Simulation summary

Task: estimate the DFT (PBEsol) result for Se_Cd⁰ (site 2 of 2) in a sheet of Cd₂AsPSe₆ (30-atom supercell).
Answer: height between the outermost atoms 3.711 Å, mean outward shift of the defect site's first shell of neighbours 0.091 Å and largest shift of a host atom 0.646 Å

Task: estimate the DFT (PBEsol) result for a neutral Se vacancy in a sheet of MoSe2 (36-atom cell).
Answer: height between the outermost atoms 3.459 Å, mean outward shift of the defect site's first shell of neighbours -0.026 Å and largest shift of a host atom 0.103 Å